Calculated properties

r2SCAN meta-GGA predicts that NbTiMo2Si8 (Pm, no. 6) has a cell volume per atom of 14.1 A^3/atom.